LaF3(0001), ligand transfer F* + Al(CH3)2(OCH3) → OCH3* + AlF(CH3)2, which hands OCH3 to a top La atom (originally bonded to 9 F), 1.33 nm² cell | r2SCAN+rVV10 (remark: other bonds change too) | O-La distance at the transition state (a bond that the reaction forms): 2.20 Å | Al-F distance at the transition state (a bond that the reaction forms): 1.85 Å | Al-O distance at the transition state (a bond that the reaction breaks): 2.71 Å | F-La distance at the transition state (a bond that the reaction breaks, shorter of two): 2.62 Å | F-La distance at the transition state (a bond that the reaction breaks, longer of two): 2.63 Å | lower bound on the transition state's imaginary frequency: 114 cm-1